First-principles data

When In3GaP3Sb (space group R3m) is calculated with DFT-PBEsol, the lowest zone-centre optic mode frequency (negative when imaginary) is 37.42 1/cm.
We ran DFT-PBEsol on AlMn2Mo (space group Fm-3m) and found that its lowest zone-centre optic mode frequency (negative when imaginary) is 195.6 1/cm.
When rhombohedral graphite (C) (space group R-3m) (at 3 GPa) is calculated with optB88-vdW, the lowest zone-centre optic mode frequency (negative when imaginary) is 852.3 1/cm.
When NiIr2La2 (space group Immm) (biaxially strained by +3% in the (001) plane) is calculated with hybrid DFT (HSE06), the lowest zone-centre optic mode frequency (negative when imaginary) is 59.60 1/cm.
When AlAgO2 (space group Pna21) (biaxially strained by -1.2% in the (001) plane) is calculated with DFT-PBEsol, the lowest zone-centre optic mode frequency (negative when imaginary) is 48.93 1/cm.
We ran PET-MAD-S 1.6 (machine-learned potential) on Mg2Ca2AsS2Cl (space group Imm2) and found that its lowest zone-centre optic mode frequency (negative when imaginary) is -90.23 1/cm.
When AuFeSr2P2 (space group P-6m2) is calculated with HISS (remark: not the ground state; doubtful: the run may have ended in a false, metastable or unconverged electronic or spin state), the lowest zone-centre optic mode frequency (negative when imaginary) is -286.6 1/cm.
When cubic LuH2 (+3% shear deformation between [001] and [110]) is calculated with DFT-PBEsol, the lowest zone-centre optic mode frequency (negative when imaginary) is 969.9 1/cm, the total EPC strength λ is 0.265 and the conduction-electron mean free path at 300 K is 11.93 nm.
We ran DFT (LDA) on Na2CsH3 (space group Immm) and found that its lowest zone-centre optic mode frequency (negative when imaginary) is 82.17 1/cm, its mean high-frequency relative permittivity is 3.498 and its mean long-wavelength refractive index is 1.870.
We ran DFT (r2SCAN) on BiFeLa3 (space group R3m) (ε_biax = +2% in the (0001) plane, all other strains zero) and found that its lowest zone-centre optic mode frequency (negative when imaginary) is -73.17 1/cm.
We ran hybrid DFT (HSE06) on NbCrSr2O6 (space group C2/m) (under 6 GPa) (remark: not the ground state) and found that its lowest zone-centre optic mode frequency (negative when imaginary) is 40.49 1/cm.
We ran DFT (r2SCAN) on Cd2YAsO6 (space group R3) and found that its lowest zone-centre optic mode frequency (negative when imaginary) is 80.87 1/cm, its mean high-frequency relative permittivity is 4.315, its mean long-wavelength refractive index is 2.077 and its birefringence Δn (n_e − n_o) is -0.055.